Computed values

r2SCAN gives ScGa3O6 (R3) a ρ_calc of 5.71 g/cm^3, an energy relative to competing phases of 45 meV/atom and a cohesive energy (E_coh) of 5.41 eV/atom. HSE06 gives KMg4(PO4)3 (Pnnm) a theoretical energy gap of 7.0 eV. r2SCAN gives HfSn2O6 (Pnnm) a V/N of 12 Å³ per atom. r2SCAN gives Ti6Be2C7 (R-3m) a ρ_calc of 4.55 g/cm^3, an energy relative to competing phases of 3 meV/atom, a cohesive energy (E_coh) of 6.76 eV/atom and a DOS at E_F of 0.11 per eV per atom. r2SCAN gives silver metagermanate (P212121) a net magnetic moment μ of 0.0 μB per atom. r2SCAN predicts that the (02-27) surface of Ba3Tb4O9 (R32) has a specific surface energy of 0.9 J/m2. r2SCAN gives Cs4Mg3Br4Cl6 (Cmce) an E_form of -2.1 eV/atom. r²SCAN+D4 gives Ge11S14 (Amm2) a theoretical Kane parameter E_p for the transition across the lowest direct bandgap of 1.54 eV. r2SCAN gives Hf2MoRe (Fm-3m) (remark: the magnetic order is undecided) a site magnetic moment (max.) of 0.26 μB, a magnetization of 0.07 T, an abs(P(E_F)) of 17 % and an energy gain of the FM state over the most stable alternative spin configuration of 2 meV per magnetic atom. r2SCAN gives Hf3Ti (P-6m2) a ρ_calc of 11.44 g/cm^3, an energy relative to competing phases of 46 meV/atom, a cohesive energy (E_coh) of 5.90 eV/atom and a DOS at E_F of 0.68 per eV per atom. isotropic Eliashberg theory in r²SCAN gives Zr8N5 (P-4m2) an isotropic Eliashberg T_c of 0.4 K. HSE06 predicts that Be5Si2N6 (Pmm2) has an E_form of -1.2 eV/atom. r2SCAN predicts that NaAuSn2Cl6 (Pa-3) has a V/N of 30 Å³ per atom. r2SCAN gives Li2Pd5In2 (P4/mmm) a V/N of 16 Å³ per atom. r²SCAN+rVV10 gives Tl5SrTiNbSe8 (P21) a V/N of 30 Å³ per atom. r2SCAN predicts that Si15C16P (I-43m) has a ρ_calc of 3.26 g/cm^3, an energy relative to competing phases of 34 meV/atom, a cohesive energy (E_coh) of 6.35 eV/atom and a DOS at E_F of 0.06 per eV per atom. optB86b-vdW gives HgZn2Al2 (Immm) a ρ_calc of 7.46 g/cm^3, an energy relative to competing phases of 78 meV/atom and a DOS at E_F of 0.32 per eV per atom. r2SCAN predicts that SrGaAsTe (Cmc21) has a max. k_t² of 5.4 %, a d_33,max of 15.3 pC/N, a maximum longitudinal piezoelectric stress coefficient of 0.62 C/m2, a highest e31,f of a substrate-clamped film of 0.34 C/m2, a g_33,max of 101.0 mV m/N and a maximum energy harvesting figure of merit e31,f²/ε of 0.8 GPa. AMSET (on r²SCAN's bands) predicts that MgAlSbTe (Pmn21) (wavelength: 355, thickness: 2000, diameter: 80, bias: 5, gap: HSE06, bands: semilocal, shift: 0.83) (remark: with an input set by hand) has a photodiode electron mobility μ_n of 188.9 cm²/(V s) and a photodiode hole mobility μ_h of 117.8 cm²/(V s). r²SCAN+U gives CuNiMn2O6 (P1) a ρ_calc of 5.71 g/cm^3 and an energy relative to competing phases of 17 meV/atom. r²SCAN+rVV10 gives ScZrSb2 (Pmma) an E_form of -1.0 eV/atom. r2SCAN gives the (101) surface of HfZrCu2 (P4mm) a specific surface energy of 2.0 J/m2. r2SCAN gives Cu5Al9TiS20 (Cm) (remark: the magnetic order is undecided) a net magnetic moment μ of 0.0 μB per atom. r2SCAN predicts that Ba2LaGaTe3Se2 (Ima2) has a theoretical energy gap of 1.2 eV. strained cells' levels (r²SCAN, without spin-orbit coupling) predicts that Zn2AsP (Pca21) (temperature: 600, bands: hse06, carriers: electrons, doping: 19) has an electron deformation potential of 2.1 eV. r2SCAN predicts that the (21-31) surface of La6RhO12 (R-3) has a specific surface energy of 0.7 J/m2. r2SCAN gives Ca7Pb6La2Ge6Si3O34 (Pm) an electronic part of the relative permittivity at the r²SCAN level of 3.61. PBEsol gives InWO4 (C2/m) a theoretical direct band gap of 0.98 eV. r2SCAN predicts that Sc2WB6 (Pbam) has a net magnetic moment μ of 0.0 μB per atom. HSEsol gives Cr4Ti5GeO18 (P-1) (remark: without LO-TO splitting) a highest-frequency Γ mode without LO–TO splitting of 830 cm^-1. phonons at Γ and the response to a field (r²SCAN+rVV10) predicts that Zn3TeSe2 (Cc) has a static dielectric constant used in AMSET of 9.8 and a polar phonon effective energy ħω_eff of 29 meV. r2SCAN gives YNbCo2Sb2 (P-4m2) (temperature: 300) a κ_L along c at 300 K (r2SCAN-BTE) of 10.35 W/mK.